Computed values

Compound, Space group, Method, avg. distance from Cd to its 3 NNs [Å]
Sc₄ZnCd₃Sn₄, Imm2, PBEsol, 2.774